Task: estimate the HSE03 result for C₂SiTi in P6₃mc, No. 186.
Answer: computed energy gap 1.50 eV

Task: estimate the SevenNet-l3i5 (machine-learned potential) result for GeSeSnTe in Amm2, No. 38 (biaxially strained by -1.5% in the (001) plane).
Answer: volume 27.7 A^3/atom